Calculations on Pb$_2$GeSiO$_8$ [C2/m, monoclinic] with PBEsol yield a formation energy of -1.4 eV per atom. Calculations on Ta$_3$Te [Pm$\bar{3}$n, cubic] with PBEsol yield an average DOS within approximately ±0.2 eV of the Fermi level of 0.531 states/eV per atom, a Hill-averaged shear modulus G$_H$ of 91.89 GPa, a polycrystalline Young's modulus (Hill) of 238.2 GPa, an elastic constant C$_{11}$ of 342.8 GPa, an elastic constant C$_{12}$ of 120.5 GPa and an elastic constant C$_{44}$ of 80.92 GPa.